Calculations on cubic tetranickel nitride (biaxially strained by -0.5% in the (110) plane) with LDA (VWN) yield a net magnetic moment μ of 0.23 μB per atom.
Calculations on SnNi2Eu2 (P4/mbm) with PBE+U yield a net magnetic moment μ of 2.83 μB per atom.